Simulation summary

Within PBEsol on HSE06 geometries, a silver-for-aluminum substitution in AlN (aluminium nitride) (charge -1, spin 1/2, about C3v symmetry, nucleus: N with 4 Al at 1.91 Å, 5.19 Å from the atom with the most spin) is found to have an isotropic ¹⁴N hyperfine coupling a of 6.73 MHz, an axial ¹⁴N hyperfine coupling b (A∥ = a + 2b) of 1.62 MHz, a quadrupole coupling eQVzz/h of ¹⁴N of 0.23 MHz and a net spin on the atom (in its Voronoi cell) of 0.034 electrons.